With MACE-MPA-0 (machine-learned potential), we obtain for InCu₂Pd (No. 123) a bulk elastic modulus of 119 GPa.

Calculations on AlZnAuTi (No. 47) with PET-OMAD-S (machine-learned potential) yield a bulk elastic modulus of 123 GPa.

With PBEsol, we obtain for Zn5SSe4 (I-4) a bulk elastic modulus of 68 GPa.

Calculations on ordered In₀.₅Ga₀.₅MoO₄ (No. 164) with PET-MAD-S 1.6 (machine-learned potential) yield a bulk elastic modulus of 40 GPa.

With PET-OMat-S (machine-learned potential), we obtain for TiWSi₄ (No. 129) a bulk elastic modulus of 165 GPa.

With PET-OMat-S (machine-learned potential), we obtain for AlZnCuTi (No. 47) a bulk elastic modulus of 110 GPa.

Calculations on Mn₆CrVNb₄ (No. 139) with MACE-MPA-0 (machine-learned potential) yield a bulk elastic modulus of 216 GPa.

Calculations on BeCaPH (No. 156) with MACE-MPA-0 (machine-learned potential) yield a bulk elastic modulus of 68 GPa.

Calculations on D022 MoNi3 (I4/mmm) with SevenNet-0 (machine-learned potential) yield a bulk elastic modulus of 224 GPa.

With MACE-MPA-0 (machine-learned potential), we obtain for ordered Zr₀.₅Ti₁.₅N₂O (No. 8) a bulk elastic modulus of 138 GPa.

Calculations on Sn₂Se₃ (No. 166) with LDA yield a bulk elastic modulus of 45 GPa.

Calculations on Nb₂FeBa₃O₉ (No. 164) with MACE-MPA-0 (machine-learned potential) yield a bulk elastic modulus of 117 GPa.